First-principles data

Crystal & Space group & Case & Theory & Remark & ⁶⁹Ga isotropic hyperfine coupling [MHz] & ⁶⁹Ga anisotropic hyperfine parameter b (A∥ = a + 2b) [MHz] \\
\hline
gallium nitride (GaN) & - & B–vacancy complex (B_Ga–V_Ga), charge 0, spin 3/2, about C1 symmetry, nucleus: Ga with 4 N at 1.92 to 1.99 Å, 3.62 Å from the atom with the most spin & r2SCAN on HSE06 geometries & the isotropic part lacks core polarization; in a test radical the isotropic part was over 25% off the all-electron value & -34.9 & 0.27 \\
beta-Ga2O3 & C2/m & P on O's site, charge 0, spin 1/2, on the O site with 3 Ga at a mean 1.91 Å, about Cs symmetry, nucleus: Ga with 5 O at 1.95 to 2.18 Å and 1 P at 2.27 Å, 2.27 Å from the atom with the most spin, mean of 2 alike & DD-PBE0 on HSE06 geometries & this charge is never the stable one; the isotropic part lacks core polarization & 29.7 & 5.72 \\